Q: What does HSE06+D3(BJ) give for a near-interface V_O–F defect in an a-HfO₂/ML WS₂ stack (1.1 Å into the amorphous HfO2 from interface 1) (remark: one site in one model; the defect moves or rebonds away from this site; a lower structure may be missing; not checked against measurements)?
A: The binding energy (positive if bound) relative to interstitial F 5.1 Å into the amorphous HfO2 (Fermi level at the VBM of monolayer WS2) is 1.93 eV, the binding energy (positive if bound) relative to interstitial F 5.1 Å into the amorphous HfO2 (Fermi level at mid-gap of monolayer WS2) is 1.93 eV and the binding energy (positive if bound) relative to interstitial F 5.1 Å into the amorphous HfO2 (Fermi level at the CBM of monolayer WS2) is 1.93 eV.